r2SCAN on HSE06 geometries gives the Hf–Ge complex (HfAl–GeAl) in AlN (aluminum nitride) (charge +1, spin 1/2, about C1 symmetry, nucleus: N with 2 Al at 1.87 to 1.88 Å, 1 Ge at 1.94 Å and 1 Hf at 2.05 Å, 1.94 Å from the atom with the most spin) (remark: this charge is never the stable one; in a test radical the isotropic part was over 25% off the all-electron value) an isotropic hyperfine parameter A$_{iso}$ of ¹⁴N of 39.3 MHz and a ¹⁴N dipolar HFCC A$_{dip}$ (A∥ = A$_{iso}$ + 2A_dip) of 5.60 MHz.
DD-PBE0 on HSE06 geometries predicts that the Mg–Mg complex (MgB–MgB) in cubic boron nitride (charge 0, spin 1, about C2v symmetry, nucleus: N with 2 B at 1.46 to 1.47 Å and 2 Mg at 1.86 Å, with the most spin) (remark: probably depends on the cell's size) has an isotropic hyperfine parameter A$_{iso}$ of ¹⁴N of 8.39 MHz, a ¹⁴N dipolar HFCC A$_{dip}$ (A∥ = A$_{iso}$ + 2A_dip) of 13.9 MHz and a net spin within the atom's Voronoi cell of 0.528 electrons.
PBEsol on HSE06 geometries predicts that the Cd–As complex (CdGa–AsN) in GaN (gallium nitride) (charge 0, spin 1/2, about Cs symmetry, nucleus: N with 4 Ga at 1.94 to 1.96 Å, 3.2 Å from the atom with the most spin, mean of 2 alike) has an isotropic hyperfine parameter A$_{iso}$ of ¹⁴N of 7.05 MHz, a ¹⁴N dipolar HFCC A$_{dip}$ (A∥ = A$_{iso}$ + 2A_dip) of 2.40 MHz, a C$_Q$(¹⁴N) of 0.45 MHz and a net spin within the atom's Voronoi cell of 0.049 electrons.
DD-PBE0 on HSE06 geometries gives interstitial Ir (Ir$_{i}$) in β-silicon nitride (charge +2, spin 1/2, about Ci symmetry, nucleus: N with 3 Si at 1.78 to 1.81 Å and 1 Ir at 2.26 Å, 2.26 Å from the atom with the most spin, mean of 2 alike) an isotropic hyperfine parameter A$_{iso}$ of ¹⁴N of 1.99 MHz, a ¹⁴N dipolar HFCC A$_{dip}$ (A∥ = A$_{iso}$ + 2A_dip) of 0.34 MHz, a C$_Q$(¹⁴N) of 0.84 MHz and a net spin within the atom's Voronoi cell of 0.002 electrons.
r2SCAN on HSE06 geometries gives the F–B complex (FO–BSi) in sinoite (disilicon dinitride oxide) (charge -1, spin 1/2, about C1 symmetry, nucleus: N with 3 Si at 1.69 to 1.79 Å, 1.79 Å from the atom with the most spin) (remark: this charge is never the stable one; in a test radical the isotropic part was over 25% off the all-electron value) an isotropic hyperfine parameter A$_{iso}$ of ¹⁴N of 11.2 MHz and a ¹⁴N dipolar HFCC A$_{dip}$ (A∥ = A$_{iso}$ + 2A_dip) of 1.27 MHz.